Calculated properties

| Compound | Symmetry | Method | Ratio of the second-greatest to the greatest of the three principal plasma energies | Share of sunlight that a flat surface absorbs [%] | Transmittance of daylight through a film 10 nm thick [%] | Plasmonic quality −ε1/ε2 at 633 nm | Reflectance at 633 nm [%] | Contrast of the reflectance between polarisations at 633 nm [points] |
|---|---|---|---|---|---|---|---|---|
| Pd13Te2 | P-1, No. 2 | r2SCAN | 0.93 | 32 | 23 | 0.56 | 67 | 4 |